Simulation summary

crystal	case	theory	remark	result
bare GaAs(110) surface	surface As atom (bonded to 3 Ga, and to B of the adsorbate; 0.3 Å below the adsorbate-free surface's top heavy atom) beside intact adsorbed BCl3, coverage = 0.74/nm2	PBEsol ΔSCF on r2SCAN+rVV10 geometries	its lab check passed, but had no case like this; its calibration, in a metal, may not carry over	EB(As 3d5/2) (adsorbate-free surface E_vac = 0, calibrated to one experimental line) 46.19 eV
bare InAs(110)	surface As atom (bonded to H and 3 In; 0.4 Å below the adsorbate-free surface's top heavy atom) beside the adsorbed product of the step H2 → H* + H* (H2 dissociates at a bond to H), coverage 0.64 per nm²	r2SCAN ΔSCF on r2SCAN+rVV10 geometries	its lab check passed, but had no case like this; its calibration, in a metal, may not carry over; the product may have lower forms	EB(As 3d5/2) (adsorbate-free surface E_vac = 0, calibrated to one experimental line) 46.01 eV
bare Co(0001)	As atom (bonded to 3 H, and to Co of the surface) of intact adsorbed AsH3, coverage 1.19 per nm²	PBEsol ΔSCF on r2SCAN+rVV10 geometries	its lab check passed, but had no case like this; its calibration, in a metal, may not carry over; at best metastable, as a reacted form is lower	As 3d5/2 BE (vs. EF, one-point calibration to experiment) 42.35 eV